Calculated properties

According to DFT (r2SCAN), NiTaO4 (I41md) has a density of 7.93 g cm⁻³, a formation energy ΔEcp relative to the most competing phases of 55 meV per atom and a crystal binding energy relative to isolated atoms of 6.19 eV/atom.